Calculated properties

* wurtzite GaN alloyed with Sc at 25% of the cation sites, (0001) film at 0% biaxial strain, one quasi-random Ga36Sc12N48 cell, uniform polarization reversal through the layered hexagonal structure: r2SCAN spontaneous polarization (half the charge switched along c) 121.1 μC/cm²
* a-InGaZnO (In:Ga:Zn = 1:1:2), O atom (bonded to 1 In, 1 Ga and 2 Zn; 2.72 Å from the defect) at an O vacancy holding one H (charge +1; as H on metal; the missing O was bonded to 1 In and 3 Zn; nearest metals Zn at 1.8 Å, In at 2.1 Å, Zn at 2.3 Å, Zn at 2.5 Å and Zn at 3.6 Å): LAK on r²SCAN geometries (remark: such values missed their lab check; a learned potential made the glass) quadrupole coupling C_Q of ¹⁷O 3.11 MHz
* β-Si3N4 in P63/m, Os on Si's site, net spin 1 μB at charge -1 and 0 μB at charge -2, in a metastable form at charge -1: DD-r²SCAN (remark: one charge is never the lowest (negative U); the spin is unsure; such barriers missed their lab check, and real ones can be far lower) Marcus capture barrier (hole capture at charge -2) 0.85 eV
* wurtzite GaN with In on 16.7% of the cation sites, (0001) film at +2% biaxial strain, one quasi-random Ga40In8N48 cell: LDA (remark: the same calculation in r2SCAN+rVV10 missed its lab check) optical permittivity perpendicular to c 6.27, optical permittivity along c 6.31
* C2H5(ads) → CH3CH(ads) + H(ads) on Si-terminated NiSi2(111): RPBE//rev-vdW-DF2 activation barrier from the adsorbed reactant 1.97 eV
* gaseous Cr(dmap)3, dmap: 1-dimethylamino-2-propoxo: PBE0-D3(BJ) dipole moment 3.21 D, HOMO energy -5.11 eV, calculated HOMO-LUMO gap 4.74 eV, zero-point energy 1369.2 kJ/mol, standard entropy at 298 K 712 J/(mol K), harmonic wavenumber of the strongest infrared band 3018 cm-1
* gas-phase dissociative ionization e⁻ + ZnEt(iBu) → ZnEt⁺ + iBu + 2 e⁻: r²SCAN-D4//ωB97X-D3(BJ) (remark: not checked against measurements) thermochemical threshold energy at 0 K 9.79 eV
* ferroelectric lithium metatantalate in R3c, Si-for-O substitution (SiO): DD-RSH-CAM (remark: an unsure finite-size correction) transition level above valence band (+6/+4) 4.90 eV, transition level below conduction band (+6/+4) 1.72 eV